ordered Ba0.5Sr0.5 (space group P6_3/mmc)
functional: BEEF-vdW
density of states within about 0.4 eV of the Fermi level: 1.593 states/eV per atom